First-principles data

At the r2SCAN-D4//ωB97X-D3(BJ) level, GaF3 + GeH3 → GaF2 + GeH3F (abstraction, gas phase) (remark: the same calculation in ωB97M-V missed its lab check on activation energies; the saddle lies below the separated products) shows an enthalpic barrier at 298 K from infinitely separated reactants along the doublet reaction path of -30.0 kJ mol⁻¹.